1. ordered SbAsSe1.5Te1.5 (space group No. 160): MACE-MPA-0+D3(BJ) (machine-learned potential) shear modulus (Hill average) 17.57 GPa, Young's modulus (Hill average) 44.80 GPa, elastic constant C11 74.52 GPa, elastic constant C12 25.12 GPa, elastic constant C13 23.49 GPa, elastic constant C33 32.36 GPa
2. InAlO2 (space group Cm): r2SCAN (remark: doubtful: it relaxed to a cell whose proportions differ from the given one's by over 8%) formation energy -2.23 eV per atom
3. Sr2CdGeN (space group No. 11): r2SCAN bulk modulus 48 GPa
4. Sr2Hf2ZrO8 (space group No. 12), keeping the Ba2Hf2ZrO8 lattice: r2SCAN mean distance to the nearest neighbour 2.155 Å, mean distance from the Sr site to its 6 nearest neighbours 2.653 Å
5. BiSb3Se6 (space group No. 15): HSE06 density of states within about 0.4 eV of the Fermi level 0.322 states/eV per atom
6. GaAlNSb (space group No. 8), ordered, space group Cm, 58% unlike pairs: r2SCAN density 5.280 g/cm³, mean distance to the nearest neighbour 2.122 Å, lattice constant a 12.13 Å, lattice constant b 7.333 Å, lattice constant c 8.926 Å, β of the conventional cell 132.5 °
7. AlGaS2Se (space group No. 36), +0.8% equibiaxial strain in (010): HSE06+D3 volume 21.1 Å³ per atom
8. CdCoF5 (space group No. 71), strained +3.6% in shear between [010] and [001]: HSE06 mean distance to the nearest neighbour 1.933 Å, shortest distance from Co to its first shell of neighbours 1.833 Å, longest distance from Co to its first shell of neighbours 1.960 Å
9. EuCu2Al (space group No. 166): PBEsol magnetic moment 1.76 μB per atom
10. Ga2Al2NAs3 (space group P-4m2), +1.5% biaxial strain in the (001) plane: GAM median energy of the optical transitions 4.389 eV
11. HT-TiPtGe, strained +1.5% in shear between [001] and [100]: PBEsol (remark: doubtful: the average over energy may be far from the value at the Fermi level itself, and can even change the other way) density of states within about 0.4 eV of the Fermi level 0.464 states/eV per atom
12. WAu4 (space group No. 87), uniaxial ε_[100] = +2%, ε_⊥ = 0: PBEsol density of states within about 0.2 eV of the Fermi level 0.998 states/eV per atom, energy relative to the unstrained cell 4.827 meV/atom, uniaxial stress, positive in tension 4.557 GPa
13. BaSr2MgSb2O (space group I4mm): PBEsol formation energy -1.36 eV per atom
14. HfCuIn (space group No. 189), under biaxial strain of +1.5% in the (0001) plane, other dimensions fixed: r²SCAN-L density of states within about 0.2 eV of the Fermi level 0.380 states/eV per atom, energy relative to the unstrained cell 7.644 meV/atom, mean in-plane stress, positive in tension 4.034 GPa
15. CrNiF6 (space group R-3): LDA+U magnetic moment 0.00 μB per atom
16. CrPt6Cu (space group Fm-3m), at 2 GPa: MGGAC magnetic moment 0.43 μB per atom